Simulation summary

Task: estimate the transition-state theory on r²SCAN+rVV10 result for the reaction MoF6 → MoF5* + F* at a full inhibitor layer of trimethoxy(propyl)silane (bound by Si(nPr)(OMe)3 + H* → SiC5H13O2* + CH4O; 2.8 per nm²) on OH-terminated amorphous SiO$_{2}$ (4.1 OH nm⁻²) (10 Pa gas pressure, 1.45 nm² cell) (remark: not checked against measurements; an inhibitor lifts off the surface, over an unknown barrier; an unconfirmed saddle; includes a rearrangement of the surface; one patch of a glass that a learned potential made; the product can fall back, so it assumes a further step that takes 1 s; the slab has a lower form; with estimated vibrations).
Answer: log10(r$_{net}$ / s⁻¹) per site at 250 °C, competing reactions neglected -12.7, log10(r$_{net}$ / s⁻¹) per site at 400 °C, competing reactions neglected -12.6 and log10(r$_{net}$ / s⁻¹) per site at 550 °C, competing reactions neglected -12.5

Task: estimate the transition-state theory on rev-vdW-DF2//r²SCAN+rVV10 result for the reaction [C2H3O2]* + Ti(NMe2)4 → NMe2* + [C2H3O2]Ti(NMe2)3 (Ti(NMe2)4 = tetrakis(dimethylamido)titanium) at a full inhibitor layer of acetic acid (bound by AcOH + NH2* → C2H3O2* + NH3; 4.3 per nm²), less one molecule per cell, on amorphous Si3N4 with 4.3 NH2 and 4.3 NH per nm² (1.16 nm² cell, gas at 10 Pa) (remark: not checked against measurements; its edge-sharing tetrahedra may be unusually reactive; one patch of a glass that a learned potential made; the slab has a lower form; with estimated vibrations).
Answer: log10(r$_{net}$ / s⁻¹) per site at 150 °C, competing reactions neglected -30.6, log10(r$_{net}$ / s⁻¹) per site at 250 °C, competing reactions neglected -25.5 and log10(r$_{net}$ / s⁻¹) per site at 350 °C, competing reactions neglected -22.1